Simulation summary

(La, Al) co-substituted perovskite SrTiO3 (1 La on Sr sites and 1 Al on Ti sites per 4 formula units) (epitaxial (110) film at a biaxial strain of +2%, most stable of the arrangements tested, P1 structure) was studied in DFT (PBEsol) (remark: not checked against measurements; for one orientation of the dopants), where its lowest non-acoustic phonon frequency at the gamma point (20-atom cell, LO-TO splitting omitted) equals 56 cm^-1 and its maximum optical phonon frequency at Γ (20-atom cell, LO–TO splitting neglected) equals 782 cm^-1.
Within DFT (PBEsol), the perovskite compound KTaO3 ((001) film at +1% biaxial strain, space group Amm2) (remark: not checked against measurements) is found to have a lowest non-acoustic phonon frequency at the gamma point (20-atom cell, LO-TO splitting omitted) of 71 cm^-1 and a maximum optical phonon frequency at Γ (20-atom cell, LO–TO splitting neglected) of 904 cm^-1.
a rutile TiO2 supercell (8 formula units) with 2 V substituting for Ti and 2 N for O (most favorable arrangement found, P1 symmetry, no external stress) was studied in DFT (PBEsol) (remark: not checked against measurements), where its lowest non-acoustic phonon frequency at the gamma point (24-atom cell, LO-TO splitting omitted) equals 77 cm^-1 and its maximum optical phonon frequency at Γ (24-atom cell, LO–TO splitting neglected) equals 978 cm^-1.
Within DFT (PBEsol), anatase TiO2 with 1 Y for Ti and 1 interstitial H in 16 formula units (lowest arrangement found, stress-free, space group Pm) (remark: not checked against measurements) is found to have a lowest non-acoustic phonon frequency at the gamma point (49-atom cell, LO-TO splitting omitted) of 57 cm^-1 and a maximum optical phonon frequency at Γ (49-atom cell, LO–TO splitting neglected) of 3434 cm^-1.
Within DFT (PBEsol), a (100) superlattice of rutile TiO2 and ZrO2 (3 and 3 cation planes in turn, stress-free, space group P2) (remark: not checked against measurements) is found to have a lowest non-acoustic phonon frequency at the gamma point (36-atom cell, LO-TO splitting omitted) of 87 cm^-1 and a maximum optical phonon frequency at Γ (36-atom cell, LO–TO splitting neglected) of 818 cm^-1.
Within DFT (PBEsol), Sr-site co-doped Ruddlesden-Popper Sr2TiO4 (1 La + 1 Na per 4-formula-unit cell) (lowest-energy configuration found, relaxed to zero stress, space group Cm) (remark: not checked against measurements) is found to have a lowest non-acoustic phonon frequency at the gamma point (28-atom cell, LO-TO splitting omitted) of 68 cm^-1 and a maximum optical phonon frequency at Γ (28-atom cell, LO–TO splitting neglected) of 822 cm^-1.
SrTiO3 (perovskite, 8 f.u. cell, 4 Ba in place of Sr) (one quasi-random cell, (001) film at 0% biaxial strain, space group Cc) was studied in DFT (PBEsol) (remark: not checked against measurements; for one orientation of the dopants), where its lowest non-acoustic phonon frequency at the gamma point (40-atom cell, LO-TO splitting omitted) equals 91 cm^-1 and its maximum optical phonon frequency at Γ (40-atom cell, LO–TO splitting neglected) equals 798 cm^-1.
the perovskite compound CaTiO3 ((111) film at +2% biaxial strain, space group Pc) was studied in DFT (PBEsol) (remark: not checked against measurements), where its lowest non-acoustic phonon frequency at the gamma point (20-atom cell, LO-TO splitting omitted) equals 75 cm^-1 and its maximum optical phonon frequency at Γ (20-atom cell, LO–TO splitting neglected) equals 781 cm^-1.
Within DFT (PBEsol), rutile TiO2 with 2 Ti replaced by Al and 1 oxygen vacancy in a supercell of 16 formula units (lowest arrangement found, (101) film strained 50% of the way to the lattice of SnO2, space group P1) (remark: not checked against measurements; the rutile cell can't hold a distortion that may lower it; for one orientation of the dopants) is found to have a lowest non-acoustic phonon frequency at the gamma point (47-atom cell, LO-TO splitting omitted) of 77 cm^-1 and a maximum optical phonon frequency at Γ (47-atom cell, LO–TO splitting neglected) of 862 cm^-1.
Within DFT (PBEsol), Ti-site co-substituted BaTiO3 perovskite (1 Sc + 1 Ta, 8-f.u. cell) (lowest-energy configuration found, relaxed to zero stress, space group Cm) (remark: not checked against measurements) is found to have a lowest non-acoustic phonon frequency at the gamma point (40-atom cell, LO-TO splitting omitted) of 93 cm^-1 and a maximum optical phonon frequency at Γ (40-atom cell, LO–TO splitting neglected) of 812 cm^-1.
the perovskite compound CaHfO3 (biaxially strained (001) film, ε = +1%, space group P21/m) was studied in DFT (PBEsol) (remark: not checked against measurements), where its lowest non-acoustic phonon frequency at the gamma point (20-atom cell, LO-TO splitting omitted) equals 79 cm^-1 and its maximum optical phonon frequency at Γ (20-atom cell, LO–TO splitting neglected) equals 781 cm^-1.
Ruddlesden-Popper Sr2TiO4 ((001) film at +1% biaxial strain, space group I4/mmm) was studied in DFT (PBEsol) (remark: not checked against measurements), where its lowest non-acoustic phonon frequency at the gamma point (28-atom cell, LO-TO splitting omitted) equals 57 cm^-1 and its maximum optical phonon frequency at Γ (28-atom cell, LO–TO splitting neglected) equals 784 cm^-1.
rutile-type TiO2 ((101) epitaxial film at a biaxial misfit strain of +2%, P1 phase) was studied in DFT (PBEsol) (remark: not checked against measurements), where its lowest non-acoustic phonon frequency at the gamma point (24-atom cell, LO-TO splitting omitted) equals 20 cm^-1 and its maximum optical phonon frequency at Γ (24-atom cell, LO–TO splitting neglected) equals 774 cm^-1.
Within DFT (PBEsol), a superlattice of alternating (111) layers of perovskite SrTiO3 and CaHfO3 (monoclinic Pc, 1:1 cation planes per period, zero-stress geometry) (remark: not checked against measurements) is found to have a lowest non-acoustic phonon frequency at the gamma point (40-atom cell, LO-TO splitting omitted) of 78 cm^-1 and a maximum optical phonon frequency at Γ (40-atom cell, LO–TO splitting neglected) of 802 cm^-1.
Within DFT (PBEsol), anatase-type TiO2 containing 1 oxygen vacancy and 2 Ti-site La for every 8 formula units (most favorable arrangement found, P1 symmetry, no external stress) (remark: not checked against measurements; the anatase cell is probably only metastable; the anatase cell is partly reconstructed) is found to have a lowest non-acoustic phonon frequency at the gamma point (23-atom cell, LO-TO splitting omitted) of 49 cm^-1 and a maximum optical phonon frequency at Γ (23-atom cell, LO–TO splitting neglected) of 865 cm^-1.
NaCl-type MgO with 3 Be substituted for Mg per 16 formula units (SG P1, 1 SQS cell, unstressed) was studied in DFT (PBEsol) (remark: not checked against measurements), where its lowest non-acoustic phonon frequency at the gamma point (32-atom cell, LO-TO splitting omitted) equals 175 cm^-1 and its maximum optical phonon frequency at Γ (32-atom cell, LO–TO splitting neglected) equals 888 cm^-1.